compound & space group & system & method & remark & result \\
\hline
sodium metaantimonate & Cmcm & -1% uniaxial strain parallel to [010] & LAK & - & hole mass (harmonic mean over directions) 1.430 m_e \\
diindium trioxide & Cmc2$_{1}$ & ε$_{biax}$ = +3% in the (001) plane, all other strains zero & r2SCAN & doubtful & hole mass (harmonic mean over directions) 2.959 m_e \\
Li$_{2}$CdSTe & P3m1 & +4.5% biaxial strain parallel to (0001) & HSE06 & doubtful: two programs disagree under PBEsol & hole mass (harmonic mean over directions) 0.598 m_e \\
C$_{10}$H$_{18}$ & P2$_{1}$/c & at a pressure of 2 GPa & r2SCAN+D3(BJ) & - & hole mass (harmonic mean over directions) 1.860 m_e \\
AgSc$_{3}$As$_{2}$Te$_{2}$ & P$\bar{4}$m2 & - & r2SCAN & - & hole mass (harmonic mean over directions) 1.358 m_e \\
ScInGaAlAs$_{4}$ & Pm & - & AM05 & - & hole mass (harmonic mean over directions) 0.143 m_e \\
PbP2O6F2 & P-3 & - & optPBE-vdW & doubtful & hole mass (harmonic mean over directions) 4.248 m_e \\
CuAl2S3I & Cm & - & r2SCAN & - & hole mass (harmonic mean over directions) 1.420 m_e \\
C$_{6}$H$_{8}$O$_{4}$ & P1 & at a pressure of 2 GPa & rVV10 & - & hole mass (harmonic mean over directions) 3.998 m_e \\
BaCuPTe$_{4}$ & I$\bar{4}$ & - & LAK & - & hole mass (harmonic mean over directions) 0.363 m_e \\
ordered PbHf$_{0.5}$Zr$_{0.5}$O$_{3}$ & Fm$\bar{3}$m & in the Pb$_{2}$HfTiO$_{6}$ lattice & PBEsol & - & hole mass (harmonic mean over directions) 0.415 m_e \\
BaSrAgBi & F$\bar{4}$3m & - & HSE06 & doubtful: the gap is so narrow that the bands may be inverted & hole mass (harmonic mean over directions) 0.159 m_e \\
Rb$_{2}$KAu$_{3}$Bi$_{2}$ & R$\bar{3}$m & - & WC & - & hole mass (harmonic mean over directions) 0.426 m_e \\
Ca$_{3}$SnF$_{2}$ & Cmcm & at a pressure of 1 GPa & r2SCAN & doubtful & hole mass (harmonic mean over directions) 0.572 m_e \\
C$_{4}$H$_{7}$BrINTe$_{2}$ & Cc & at a pressure of 3 GPa & r2SCAN & - & hole mass (harmonic mean over directions) 2.363 m_e \\
Pb$_{5}$CdSe$_{3}$Te$_{3}$ & P3m1 & -4.5% biaxial strain parallel to (11$\bar{2}$0) & r2SCAN & - & hole mass (harmonic mean over directions) 0.223 m_e; mean in-plane stress, positive in tension -4.129 GPa \\
elemental sulfur & P2$_{1}$/c & at a pressure of 2 GPa & vdW-DF & - & hole mass (harmonic mean over directions) 1.269 m_e \\
Cs$_{2}$Rb$_{2}$HgSb$_{2}$ & R$\bar{3}$m & ε$_{biax}$ = +2% in the (0001) plane, all other strains zero & PBEsol+D3 & - & hole mass (harmonic mean over directions) 1.207 m_e \\
LiYTi2O6 & R3 & on the lattice of LiScTi2O6 & PBEsol & doubtful & hole mass (harmonic mean over directions) 2.722 m_e \\
beta-acetonitrile (ethanenitrile) & - & at a pressure of 1 GPa & PBEsol+D3(BJ) & - & hole mass (harmonic mean over directions) 1.403 m_e \\
Nb$_{2}$Ir$_{2}$GaBi & I$\bar{4}$2d & in the Nb$_{2}$Co$_{2}$GaBi lattice & r2SCAN & doubtful & hole mass (harmonic mean over directions) 0.420 m_e \\
Cd$_{4}$PbS$_{3}$Te$_{2}$ & Cm & - & r2SCAN & doubtful & hole mass (harmonic mean over directions) 1.363 m_e \\
C$_{4}$H$_{4}$O$_{2}$ & P2$_{1}$ & - & mTASK & doubtful & hole mass (harmonic mean over directions) 3.111 m_e \\
C$_{4}$H$_{4}$Cl$_{2}$ & P$\bar{1}$ & at a pressure of 6 GPa & rSCAN & doubtful & hole mass (harmonic mean over directions) 1.727 m_e \\